Simulation summary

formula & space group & case & method & density of states within about 0.4 eV of the Fermi level [states/eV per atom] & spin polarisation near the Fermi level [%] & net spin moment of the cell [μB] & largest spin moment on one atom [μB] \\
\hline
rhombohedral NiO₂Te & R3̄m & carbon incorporated on the oxygen sublattice (C_O), 1 in 16 & DFT (PBEsol) & 0.469 & 4.54 & 2.327 & 1.341 \\